Calculated properties

Task: estimate the DFT-r2SCAN result for an In atom (neighbours O at 2.02, 2.07, 2.12, 2.22 and 2.25 Å; nearest metal Ga at 3.07 Å; 2.33 Å from the defect) at an O vacancy (charge +2; the missing O was bonded to 3 In and 1 Zn; nearest metals In at 2.2 Å, In at 2.3 Å, In at 2.6 Å, Zn at 2.7 Å and Ga at 3.1 Å) in amorphous InGaZnO₄ quenched at 3 K/ps (remark: not checked against measurements; a learned potential made the glass; without the cell's charged background, about 0.2 eV higher per unit of positive charge; with the core hole its sign may differ).
Answer: initial-state contribution to the In 1s binding energy shift from the average over In atoms in the defect-free film 0.30 eV and initial-state indium 1s core-electron binding energy minus that of the same atom without the defect 0.80 eV